Computed values

[LDA] Co4Ni2PtCu5 (Pmm2, no. 25) (remark: doubtful: it includes the strain energy of another functional's geometry): formation enthalpy = 0.13 eV atom⁻¹
[PBEsol] AuGaTe2 (R3m, no. 160) (remark: doubtful: it includes the strain energy of another functional's geometry): formation enthalpy = -0.13 eV atom⁻¹
[PBE] TaMo2SnSe4S4 (P3m1) (remark: doubtful: it includes the strain energy of another functional's geometry): formation enthalpy = -0.56 eV atom⁻¹
[PBEsol] LaRu2As2 (I4/mmm, no. 139): formation enthalpy = -0.78 eV atom⁻¹